Calculated properties

Crystal & Space group & Case & Theory & Remark & Result \\
\hline
Al(110) slab, initially bare, with Cl surface coverage of 8.9 atoms per square nanometre & - & removal of one surface atom as AlCl3(g), simulation cell with a 0.90 nm² cross-section parallel to the surface & rev-vdW-DF2//r2SCAN+rVV10 & not checked against measurements; a rebuilt layer, which a real surface needn't reach; an upper bound & removal energy (at the easiest site found, with any ligands taken from the surface) 1.28 eV \\
a-SiO$_2$ with a surface OH coverage of 4.1 per nm² & - & Si2H6 adsorbed, cell footprint 1.45 nm² & ωB97M-V//r2SCAN+rVV10 & not checked against measurements; one patch of a glass that a learned potential made; the slab has a lower form & molecular adsorption energy (negative if bound) -0.56 eV \\
single gas-phase pair of neutral Ti and Se atoms & - & state: lowest found, energy reference: free atoms & scalar-relativistic r2SCAN & not checked against measurements & interaction energy (0.6 Å apart) 713.0 eV; interaction energy (0.7 Å apart) 434.2 eV; interaction energy (0.8 Å apart) 276.3 eV \\
indium-doped ZrO$_2$, monoclinic P21/c polymorph, 6.25% cation-site substitution, 1.56% of O sites vacant as compensation & - & lattice-matched to the polar phase's (001) plane under -2% biaxial strain, own minimum-energy orientation, cation disorder from a single Zr$_{30}$In$_2$O$_{63}$ SQS & r2SCAN+rVV10 & - & mean Born effective charge of In 3.55 e; mean Born effective charge of Zr 5.28 e; mean Born effective charge of O -2.63 e \\
electron-induced heterolysis SiH$_3$(OH) → SiH$_3$⁺ + OH⁻ in the gas phase & - & - & B2GP-PLYP-D3(BJ)//ωB97X-D3(BJ) & not checked against measurements & thermochemical threshold energy at 0 K 11.48 eV \\
missing O atom near the interface of amorphous Al$_2$O$_3$ with amorphous InGaZn$_4$O$_7$ & - & a-Al$_2$O$_3$ side of interface 1, d = 1.9 Å & HSE06 & one site in one model; one charge is only metastable; a lower structure may be missing; this method missed its lab check & transition level above valence band of amorphous InGaZn4O7 (+2/0) 4.01 eV \\
the reaction Al(CH3O)Cl2* → Al(CH3O)Cl* + Cl* on Al-terminated Al3Ta(110) & - & - & harmonic transition-state theory on rev-vdW-DF2 & this method missed its lab check on barriers & log10 of the forward rate constant in s⁻¹ (200 °C) 7.0; log10 of the forward rate constant in s⁻¹ (300 °C) 8.0; log10 of the forward rate constant in s⁻¹ (400 °C) 8.8; log10 of the backward rate constant in s⁻¹ (300 °C, per site at unit coverages) 12.7; log10 of the reaction probability per collision from the gas (300 °C) 0.0 \\
the gas-phase dissociation ZrCl4(PMe3) → ZrCl3(PMe3) + Cl & - & - & r2SCAN-D4//ωB97X-D3(BJ) & not checked against measurements & bond dissociation energy at 0 K 4.69 eV \\
NaCl-type AlN with Sc substituting 16.7% of the cations & - & 0 GPa, Al$_{40}$Sc$_8$N$_{48}$ quasirandom supercell, single configuration & r2SCAN+rVV10 & this method missed its lab check & energy relative to the wurtzite phase 173.5 meV per formula unit \\
Mo & Im$\bar{3}$m & Al_Mo at the unstable stacking fault along the 1/2[1$\bar{1}$1] slip path on (110) & r2SCAN & not checked against measurements & segregation energy (on the site nearest the fault plane, negative if bound) -0.384 eV; change in the fault energy per 1% of sites (estimated for a dilute random solution) -12.3 mJ/m² \\
pristine copper (100) substrate & - & surface Cu atom (bonded to 12 Cu; 1.7 Å below the surface's top heavy atom; one of 16 alike) & r2SCAN+rVV10 & - & shortest bond length Cu-Cu 2.49 Å; longest bond length Cu-Cu 2.53 Å \\
dissociation of adsorbed CH$_2$C(C)CH$_2$ into CH$_2$C(C)CH* and H* on Al-terminated RuAl(100) & - & - & rev-vdW-DF2 & not checked against measurements & reaction energy (each species adsorbed separately) 1.47 eV \\
cyclo[CH2CH2CHCHCH] adsorbed on Mo/N-terminated β-Mo2N(001) & - & - & RPBE//rev-vdW-DF2 & the same calculation in rev-vdW-DF2 missed its lab check & formation energy (against CH4(g) and H2(g)) 5.32 eV \\
one N atom replacing one O atom in a-In$_2$O$_3$ & - & O site originally coordinated by three In atoms at 2.09, 2.14 and 2.17 Å & r2SCAN & a learned potential made the glass; not checked against measurements, and a related check on crystals missed; the RPA puts such levels lower in energy; one site in one model & transition level below conduction band (+1/-1) -0.25 eV \\
gaseous ReO3F & - & name: fluorotrioxorhenium & ωB97M-V without VV10//ωB97X-D3(BJ) & not checked against measurements & mean static electronic polarizability 6.66 Å³ \\
a bilayer of H-MoSTe (S-Mo-Te from the bottom) on WSe2 midway between AbA BcB and AbA CaC stacking & - & sites lettered from the bottom, anions in capitals, strained to a common lattice & rev-vdW-DF2 in Quantum ESPRESSO on VASP's geometries & not checked against measurements; sensitive to the choice of valence shells & energy relative to AbA BcB stacking 21.02 meV per unit cell \\
amorphous In-Ga-Zn oxide (In:Ga:Zn = 5:1:3) & - & O atom (bonded to 3 In and 1 Zn; 3.21 Å from the defect) at an O vacancy holding one H (charge +1; as H on metal; the missing O was bonded to 2 In and 1 Zn; nearest metals In at 2.1 Å, In at 2.1 Å, Zn at 2.2 Å, In at 3.2 Å and Zn at 3.2 Å) & HSE06 on r2SCAN geometries & such values missed their lab check; a learned potential made the glass & quadrupole coupling C_Q of ¹⁷O 3.44 MHz \\
single Sc atom on freestanding monolayer h-BN with one B vacancy & - & - & RPBE on r2SCAN+rVV10 geometries & not checked against measurements; leaving the opening costs more & barrier to pass through the sheet from where it lands 2.08 eV \\
Al$_{0.75}$Sc$_{0.25}$N (wurtzite), Ca content 8.33% and Zr content 8.33% of cation sites & - & 0 GPa, Al$_{28}$Sc$_{12}$Zr$_4$Ca$_4$N$_{48}$ quasirandom supercell, single configuration & r2SCAN & - & static permittivity perpendicular to c (at fixed strain) 10.15; static permittivity along c (at fixed strain) 14.55 \\
non-crystalline In-Ga oxide of metal composition In:Ga = 1:1 & - & In atom (with a share of the trapped electrons; neighbours O at 2.07, 2.13, 2.20 and 2.22 Å; nearest metal Ga at 2.99 Å; 1.97 Å from the defect) at an O vacancy (charge 0; the missing O was bonded to 3 In; nearest metals In at 1.8 Å, In at 2.0 Å, In at 2.0 Å, Ga at 3.2 Å and In at 3.6 Å) & HSE06 ΔSCF on r2SCAN geometries & not checked against measurements; a learned potential made the glass & core-level In 3d binding-energy shift (relative to its element's mean in the defect-free film) 0.18 eV \\
clean Si(111)-2×2 with adatoms & - & band of the symmetric B-H stretch of BH2 bonded to Si (one mode per cell) at the reacting site after the step BH3(g) → BH2* + H* (at an adatom and the nearest rest atom (bare Si and bare Si)), cell covering 1.5 square nanometres & PBEsol & the product may have lower forms & mean length of the stretching bonds 1.207 Å \\
the gas-phase ion-pair formation e⁻ + HNEt2 → NEt2⁺ (rearranged) + H⁻ + e⁻ & - & parent molecule: diethylamine & PBE0-D3(BJ)//ωB97X-D3(BJ) & not checked against measurements & thermochemical threshold energy at 0 K 8.37 eV \\
Pt & Fm$\bar{3}$m & atomic oxygen adsorbed on the (111) surface, O in a mid-terrace fcc site on unreconstructed vicinal (332), coordinated to 3 terrace Pt, close-packed B-type steps (triangular microfacet), terrace width 12.8 Å, one O per 8.3 Å of step & PBEsol & - & height above the unrelaxed terrace 1.20 Å; shortest O-Pt distance 2.02 Å \\
gas-phase formation of the bare Fe⁺ ion via e⁻ + Fe(OH) → Fe⁺ + OH + 2e⁻ & - & - & B2GP-PLYP-D3(BJ)//ωB97X-D3(BJ) & not checked against measurements; a ground state's spin is unsure & thermochemical threshold energy at 0 K 11.13 eV \\
VSi$_2$ & P6$_2$22 & complex of one Si atom on an V site and one V vacancy & RPBE + transition-state theory with r2SCAN vibrations & the same calculation in r2SCAN missed its lab check on diffusion in compounds; a lower path may exist; uses lower magnetic states in which it wasn't relaxed & log10 of the defect's own diffusion coefficient in cm²/s at 300 °C (in the basal plane) -37.5 \\
NiI2 adsorbed on Si-terminated NiSi2(111) & - & - & rev-vdW-DF2 & - & shortest bond from adsorbate Ni to surface Si 2.33 Å; shortest bond from adsorbate Ni to surface Ni 2.49 Å; shortest bond from adsorbate I to surface Si 2.64 Å; longest Ni-I bond length within the adsorbate 2.59 Å \\
polar o-HfO$_2$ with 18.8% of the cations replaced by Cr and 4.69% of the O sites left vacant as compensation & - & 0 GPa, Hf$_{26}$Cr$_6$O$_{61}$ quasirandom supercell, single configuration & r2SCAN+rVV10 & - & density 9.475 g/cm³; effective polar phonon frequency 299 cm-1 \\
hydroxylated ($\bar{1}$11) surface of monoclinic HfO$_2$ with 2.3 terminal OH/nm² and 2.3 bridging OH/nm² & - & gain peak (mostly the O-H stretch of hydrogen-bonded OH bonded to two Hf; the 2nd highest in wavenumber of 3 such) in the infrared difference spectrum (after less before, reacting groups only, field normal to the surface, 20 cm-1 line width) of the step (O)2HfCl2* + H2O → (O)2HfCl(OH)* + HCl (earlier: HfCl4 binds at O-H and loses Cl as HCl, then the grafted group loses Cl as HCl to another O-H), cell covering 1.3 square nanometres & r2SCAN+rVV10 & not checked against measurements; the product may have lower forms & infrared intensity gained (per cell, as that of one line of the same height) 28 km/mol \\
4H-SiC & P63mc & Al on C's site, 4H polytype, hexagonal (h) C site, charge -1, no free-carrier scattering, 1e20 defects/cm³ & PBEsol (partly with r2SCAN force constants) + T-matrix and Boltzmann transport & the same calculation in r2SCAN missed its lab check on dopants that give free carriers; the defect's scattering is probably a little low; from a small supercell, whose images affect the defect strongly & mean phonon-defect scattering rate from the force-constant change alone (2 THz) 0.40 ns⁻¹; mean phonon-defect scattering rate from the force-constant change alone (3 THz) 2.2 ns⁻¹; mean phonon-defect scattering rate from the force-constant change alone (4 THz) 8.6 ns⁻¹; mean phonon-defect scattering rate from the force-constant change alone (6 THz) 230 ns⁻¹; mean phonon-defect scattering rate from the force-constant change alone (8 THz) 190 ns⁻¹; mean phonon-defect scattering rate from the force-constant change alone (12 THz) 130 ns⁻¹ \\
β-Si$_3$N$_4$ & - & substitutional As impurity at the N site (As$_\text{N}$), charge -1, spin 1/2, on the N site with 3 Si at a mean 1.74 Å, about C1 symmetry, nucleus: As with 3 Si at 2.15 to 2.25 Å, part of the defect, 2.25 Å from the atom with the most spin & r2SCAN on HSE06 geometries & this charge is never the stable one; the isotropic part lacks core polarization; in a test radical the isotropic part was over 25% off the all-electron value & isotropic ⁷⁵As hyperfine coupling a 8.19 MHz; axial ⁷⁵As hyperfine coupling b (A∥ = a + 2b) 1.86 MHz \\
diamond-cubic Ge & Fd-3m & P on Ge's site next to interstitial H, at the measured lattice, charge 0, atom: Ge with 1 H at 1.60 Å, 3 Ge at 2.42 Å and 1 P at 3.11 Å, 1.6 Å from the defect & r2SCAN ΔSCF & such values missed their lab check; one k-point can split like atoms by about 0.3 eV & core-level Ge 2p binding-energy shift (relative to the perfect crystal) -0.24 eV; initial-state part of the Ge 2p shift (relative to the perfect crystal) -0.31 eV; final-state (screening) part of the Ge 2p shift (relative to the perfect crystal) 0.07 eV \\
gaseous V(OMe)4⁺ & - & singlet, cation of: tetramethoxovanadium & ωB97X-D3(BJ) & - & zero-point energy 4.618 eV \\